Calculations on the trigonal In₂NP(112̄0) surface (P3m1) (film 3.8 angstroms in thickness) with DFT-PBEsol yield an average distance from each atom to its closest neighbor of 2.152 angstrom, an extent of the slab's atomic coordinates along the surface normal of 3.022 angstrom and a closest atom–atom distance of 2.044 angstrom.